At the PBEsol level, tetragonal CaNi2P2 (calcium nickel phosphide) (space group I4/mmm, #139) shows an E_f of -0.95 eV/atom.
According to PBEsol, In2B2AsSb3 (space group Pmm2) has an E_f of 0.37 eV/atom.